DFT results

BaO4 (100) (space group C2/c), 4.9 Å thick by HSE06 → calculated VBM–CBM gap 0.95 eV
Bi3SbS2Te4 (space group Pm), 2D form, 1 layer thick by HSE06+D3 → calculated VBM–CBM gap 1.04 eV
Pd3AuBi6Sb2 (space group R-3) by PBEsol → DOS near E_F (about ±0.4 eV) 0.430 states/eV per atom
Ba2Au4AgGa3 (space group P-4m2), Al(Ga) defect (4-fold site), site fraction 1/12 by r2SCAN → a-axis lattice constant 4.704 angstrom, c 10.53 angstrom, avg. dopant–NN distance (4 neighbors) 2.699 angstrom, atomic volume change ΔΩ/Ω_0 -0.003 %